Calculated properties

AuYCaSi3 [#69] | DFT-r2SCAN | formation energy: -0.76 eV per atom
Tc2RbCs3O8 [#12] | DFT-r2SCAN | formation energy: -1.85 eV per atom